At the DFT-LDA level, the (10-10) Bi2AsTe surface (R-3m) (3.9 Å thick layer) shows a work function Φ of 4.68 eV.